We ran rev-vdW-DF2 with HSE06 band edges on an interstitial Co atom in orthorhombic silicon carbodiimide nitride (Si2CN4) (Aea2, no. 41) (Δμi = 0 for all elements, relative to the elemental phases) (remark: a lower state may be missing; not checked against measurements) and found that its formation energy with the Fermi level at midgap is 2.64 eV and its equilibrium charge state for a mid-gap Fermi level is 0.00 e.
We ran HSE06 on a Bi-on-As substitution in alpha-arsenic triselenide (Wyckoff 4e, CN = 3 (Se), ⟨d⟩ = 2.43 Å, μ = μ(pure element) for each species) (remark: not checked against measurements) and found that its formation energy with the Fermi level at midgap is -0.28 eV, its equilibrium charge state for a mid-gap Fermi level is 0.00 e and its charge-state 0 formation energy (EF at the VB maximum) is -0.28 eV.
We ran r²SCAN+rVV10 with HSE06 band edges on an interstitial O atom in tetragonal ordered AlSb0.5As0.5 (P-4m2, no. 115) (ordered alloy, chemical potentials referenced to the elemental phases) (remark: a lower state may be missing; not checked against measurements) and found that its formation energy with the Fermi level at midgap is -2.58 eV and its equilibrium charge state for a mid-gap Fermi level is -1 e.
We ran HSE06 on a Re-on-Sb substitution in tellurantimony (antimony telluride) (Δμi = 0 for all elements, relative to the elemental phases) (remark: an unsure finite-size correction; a lower state may be missing; a hybrid suits this metal reservoir poorly; not checked against measurements) and found that its formation energy with the Fermi level at midgap is 1.40 eV, its equilibrium charge state for a mid-gap Fermi level is 1 e and its charge-state +1 formation energy (EF at the VB maximum) is 1.17 eV.
When a Cd-on-Nb substitution in rhombohedral lithium niobate (R3c, no. 161) (Δμi = 0 for all elements, relative to the elemental phases) is calculated with HSE06 (remark: a hybrid suits this metal reservoir poorly; not checked against measurements), the formation energy with the Fermi level at midgap is 8.74 eV, the equilibrium charge state for a mid-gap Fermi level is -3 e, the charge-state +3 formation energy (EF at the VB maximum) is 7.40 eV, the charge-state +2 formation energy (EF at the VB maximum) is 8.44 eV, the charge-state +1 formation energy (EF at the VB maximum) is 9.65 eV and the charge-state -3 formation energy (EF at the VB maximum) is 16.44 eV.
We ran HSE06 on an interstitial Fe atom in cubic ordered In0.25Al0.75As (P-43m, no. 215) (ordered alloy, chemical potentials referenced to the elemental phases) (remark: a lower state may be missing; a hybrid suits this metal reservoir poorly; not checked against measurements) and found that its formation energy with the Fermi level at midgap is 1.77 eV, its equilibrium charge state for a mid-gap Fermi level is 1 e, its charge-state +2 formation energy (EF at the VB maximum) is 0.01 eV, its charge-state +1 formation energy (EF at the VB maximum) is 0.69 eV and its charge-state 0 formation energy (EF at the VB maximum) is 2.49 eV.
When an interstitial N atom in rhombohedral lanthanum aluminate (R-3c, no. 167) (Δμi = 0 for all elements, relative to the elemental phases) is calculated with r²SCAN with HSE06 band edges (remark: a lower state may be missing; not checked against measurements), the formation energy with the Fermi level at midgap is 5.84 eV and the equilibrium charge state for a mid-gap Fermi level is -1 e.
When a Nb-on-Ge substitution in rutile germanium dioxide (P42/mnm, no. 136) (Δμi = 0 for all elements, relative to the elemental phases) is calculated with rev-vdW-DF2 with HSE06 band edges (remark: not checked against measurements), the formation energy with the Fermi level at midgap is -2.99 eV and the equilibrium charge state for a mid-gap Fermi level is 1 e.
When an interstitial Ni atom in 2H-molybdenum ditelluride (Δμi = 0 for all elements, relative to the elemental phases) is calculated with HSE06 (remark: a lower state may be missing; a hybrid suits this metal reservoir poorly; not checked against measurements), the formation energy with the Fermi level at midgap is 0.67 eV, the equilibrium charge state for a mid-gap Fermi level is 0.00 e, the charge-state +1 formation energy (EF at the VB maximum) is 0.18 eV, the charge-state 0 formation energy (EF at the VB maximum) is 0.67 eV and the charge-state -1 formation energy (EF at the VB maximum) is 1.81 eV.
When interstitial Pd in GeAsSe (Pnna) (with the pure elements as reservoirs) is calculated with HSE06 (remark: a lower state may be missing; a hybrid suits this metal reservoir poorly; not checked against measurements), the formation energy with the Fermi level at midgap is 0.17 eV, the equilibrium charge state for a mid-gap Fermi level is 0.00 e, the charge-state +2 formation energy (EF at the VB maximum) is -1.09 eV, the charge-state +1 formation energy (EF at the VB maximum) is -0.64 eV and the charge-state 0 formation energy (EF at the VB maximum) is 0.17 eV.
We ran r²SCAN+rVV10 with HSE06 band edges on an interstitial O atom in orthorhombic antimony selenide (Δμi = 0 for all elements, relative to the elemental phases) (remark: a lower state may be missing; not checked against measurements) and found that its formation energy with the Fermi level at midgap is -1.05 eV and its equilibrium charge state for a mid-gap Fermi level is -2 e.
We ran HSE06 on Cr on Ga's site in Ga3AlP4 (P-43m) (an ordered alloy, with the pure elements as reservoirs) (remark: a hybrid suits this metal reservoir poorly; not checked against measurements) and found that its formation energy with the Fermi level at midgap is 1.44 eV, its equilibrium charge state for a mid-gap Fermi level is -1 e, its charge-state +1 formation energy (EF at the VB maximum) is 1.20 eV, its charge-state 0 formation energy (EF at the VB maximum) is 1.62 eV, its charge-state -1 formation energy (EF at the VB maximum) is 2.59 eV and its charge-state -2 formation energy (EF at the VB maximum) is 4.64 eV.
We ran r²SCAN with HSE06 band edges on an Al-on-Zn substitution in cubic ordered Mg0.25Zn0.75Se (P-43m, no. 215) (ordered alloy, chemical potentials referenced to the elemental phases) (remark: not checked against measurements) and found that its formation energy with the Fermi level at midgap is -0.48 eV and its equilibrium charge state for a mid-gap Fermi level is 1 e.
When a Bi-on-Cd substitution in cubic ordered Mg0.75Cd0.25Te (P-43m, no. 215) (ordered alloy, chemical potentials referenced to the elemental phases) is calculated with rev-vdW-DF2 with HSE06 band edges (remark: not checked against measurements), the formation energy with the Fermi level at midgap is 1.41 eV and the equilibrium charge state for a mid-gap Fermi level is 1 e.
We ran rev-vdW-DF2 with HSE06 band edges on a Ta-on-Sc substitution in bixbyite scandium oxide (24d site, coordinated by 6 O at 2.12 Å on average, elemental reservoirs) (remark: not checked against measurements) and found that its formation energy with the Fermi level at midgap is 1.38 eV and its equilibrium charge state for a mid-gap Fermi level is 2 e.
We ran HSE06 on Er on Mg's site in MgAl2O4 spinel (Fd-3m) (with the pure elements as reservoirs) (remark: the guest's 4f shell is frozen; not checked against measurements) and found that its formation energy with the Fermi level at midgap is -0.45 eV, its equilibrium charge state for a mid-gap Fermi level is 1 e and its charge-state +1 formation energy (EF at the VB maximum) is -4.04 eV.
When interstitial Cr in ZrO2 (P42/nmc) (with the pure elements as reservoirs) is calculated with HSE06 (remark: a lower state may be missing; a hybrid suits this metal reservoir poorly; not checked against measurements), the formation energy with the Fermi level at midgap is -0.02 eV.
When a Ru-on-Dy substitution in bixbyite dysprosium oxide (Wyckoff 8a site with 6 O neighbours, mean distance 2.28 Å, chemical potentials set to the elemental phases) is calculated with HSE06 (remark: a hybrid suits this metal reservoir poorly; the guest's 4f shell is frozen; not checked against measurements), the formation energy with the Fermi level at midgap is 7.26 eV, the equilibrium charge state for a mid-gap Fermi level is 1 e, the charge-state +2 formation energy (EF at the VB maximum) is 2.68 eV, the charge-state +1 formation energy (EF at the VB maximum) is 4.53 eV, the charge-state 0 formation energy (EF at the VB maximum) is 7.43 eV and the charge-state -1 formation energy (EF at the VB maximum) is 11.35 eV.
When an interstitial Pt atom in cubic ordered Ga0.875Al0.125As (F-43m, no. 216) (ordered alloy, chemical potentials referenced to the elemental phases) is calculated with HSE06 (remark: a lower state may be missing; a hybrid suits this metal reservoir poorly; not checked against measurements), the formation energy with the Fermi level at midgap is 1.44 eV, the equilibrium charge state for a mid-gap Fermi level is 0.00 e and the charge-state 0 formation energy (EF at the VB maximum) is 1.44 eV.
We ran HSE06 on a La-on-Zn substitution in orthorhombic ordered Mg0.5Zn0.5O (Pmc21, no. 26) (ordered alloy, chemical potentials referenced to the elemental phases) (remark: a hybrid suits this metal reservoir poorly; not checked against measurements) and found that its formation energy with the Fermi level at midgap is -3.68 eV, its equilibrium charge state for a mid-gap Fermi level is 1 e and its charge-state +1 formation energy (EF at the VB maximum) is -5.62 eV.
When a Fe-on-Ga substitution in luzonite-type Ga0.75Al0.25As (ordered alloy, chemical potentials referenced to the elemental phases) is calculated with r²SCAN with HSE06 band edges (remark: not checked against measurements), the formation energy with the Fermi level at midgap is 1.56 eV and the equilibrium charge state for a mid-gap Fermi level is -1 e.
We ran rev-vdW-DF2 with HSE06 band edges on a Cu-on-Al substitution in tetragonal ordered Ga0.5Al0.5Sb (P-4m2, no. 115) (ordered alloy, chemical potentials referenced to the elemental phases) (remark: not checked against measurements) and found that its formation energy with the Fermi level at midgap is 1.28 eV and its equilibrium charge state for a mid-gap Fermi level is -2 e.
When a Ge-on-Zn substitution in cubic ordered Mg0.125Zn0.875Se (F-43m, no. 216) (ordered alloy, 4-fold Se-coordinated 4b site, mean host bond length 2.47 Å, pure-element chemical potentials) is calculated with rev-vdW-DF2 with HSE06 band edges (remark: not checked against measurements), the formation energy with the Fermi level at midgap is 1.88 eV and the equilibrium charge state for a mid-gap Fermi level is 0.00 e.
We ran HSE06 on a F-on-P substitution in cubic ordered In0.25Al0.75P (P-43m, no. 215) (ordered alloy, chemical potentials referenced to the elemental phases) (remark: not checked against measurements) and found that its formation energy with the Fermi level at midgap is -1.33 eV, its equilibrium charge state for a mid-gap Fermi level is 0.00 e, its charge-state +2 formation energy (EF at the VB maximum) is -3.16 eV and its charge-state 0 formation energy (EF at the VB maximum) is -1.33 eV.
We ran HSE06 on a K-on-Bi substitution in rhombohedral bismuth telluride (R-3m, no. 166) (Δμi = 0 for all elements, relative to the elemental phases) (remark: not checked against measurements) and found that its formation energy with the Fermi level at midgap is -0.68 eV, its equilibrium charge state for a mid-gap Fermi level is -2 e, its charge-state 0 formation energy (EF at the VB maximum) is -0.04 eV and its charge-state -2 formation energy (EF at the VB maximum) is 0.19 eV.
When a Sr-on-Al substitution in zincblende aluminum antimonide (Δμi = 0 for all elements, relative to the elemental phases) is calculated with r²SCAN+rVV10 with HSE06 band edges (remark: not converged with the cell's size; not checked against measurements), the formation energy with the Fermi level at midgap is 0.57 eV and the equilibrium charge state for a mid-gap Fermi level is -1 e.
When a Bi-on-As substitution in c-boron arsenide (Δμi = 0 for all elements, relative to the elemental phases) is calculated with r²SCAN with HSE06 band edges (remark: not checked against measurements), the formation energy with the Fermi level at midgap is 2.63 eV and the equilibrium charge state for a mid-gap Fermi level is 0.00 e.
When Na on Ba's site in rhombohedral BaTiO3 (R3m) (with the pure elements as reservoirs) is calculated with r²SCAN with HSE06 band edges (remark: not checked against measurements), the formation energy with the Fermi level at midgap is 3.84 eV and the equilibrium charge state for a mid-gap Fermi level is -1 e.
We ran rev-vdW-DF2 with HSE06 band edges on an interstitial As atom in monoclinic BiSbTe3 (P2/m, no. 10) (ordered alloy, chemical potentials referenced to the elemental phases) (remark: an unsure finite-size correction; a lower state may be missing; not checked against measurements) and found that its formation energy with the Fermi level at midgap is 1.61 eV and its equilibrium charge state for a mid-gap Fermi level is 3 e.
We ran HSE06 on an Ag-on-Zn substitution in zincblende zinc sulfide (Δμi = 0 for all elements, relative to the elemental phases) (remark: a lower state may be missing; not checked against measurements) and found that its formation energy with the Fermi level at midgap is 2.03 eV, its equilibrium charge state for a mid-gap Fermi level is -1 e, its charge-state +1 formation energy (EF at the VB maximum) is 2.96 eV, its charge-state 0 formation energy (EF at the VB maximum) is 3.05 eV and its charge-state -1 formation energy (EF at the VB maximum) is 3.72 eV.
We ran r²SCAN+rVV10 with HSE06 band edges on an Ag-on-Mo substitution in 2H-molybdenum diselenide (P63/mmc, no. 194) (Δμi = 0 for all elements, relative to the elemental phases) (remark: not checked against measurements) and found that its formation energy with the Fermi level at midgap is 5.58 eV and its equilibrium charge state for a mid-gap Fermi level is -1 e.
We ran HSE06 on a Bi-on-Se substitution in hexagonal cadmium selenide (Δμi = 0 for all elements, relative to the elemental phases) (remark: not checked against measurements) and found that its formation energy with the Fermi level at midgap is 3.05 eV, its equilibrium charge state for a mid-gap Fermi level is 0.00 e, its charge-state +3 formation energy (EF at the VB maximum) is 1.67 eV, its charge-state +1 formation energy (EF at the VB maximum) is 2.49 eV, its charge-state 0 formation energy (EF at the VB maximum) is 3.05 eV and its charge-state -1 formation energy (EF at the VB maximum) is 4.13 eV.